Crystal, Case, Theory, Remark, Result
monoclinic HfO2(-111) fluorinated to 18.3 F atoms/nm², "Si atom (bonded to H and 3 C) of intact adsorbed SiHMe3, 0.76 nm⁻² coverage", r2SCAN ΔSCF on r2SCAN+rVV10 geometries, "its lab check passed, but had no case like this; the surface is metastable, as it has a lower form; a bond of the surface opens", "Si 2p3/2 binding energy (referenced to the vacuum level of the adsorbate-free surface, calibrated to one measured line) 106.40 eV"
single B atom adsorbed on Ti(0001), -, GGA-PBEsol, the program warned about an electronic state, "shortest adatom–Ti bond length at the saddle point of the hop with the lowest activation energy 2.08 angstrom; adatom height at the transition state of the easiest hop, relative to the clean surface's outermost atom 1.13 angstrom; abs(μ_spin) on the adatom (Hirshfeld, easiest-hop saddle) 0.01 μ_B"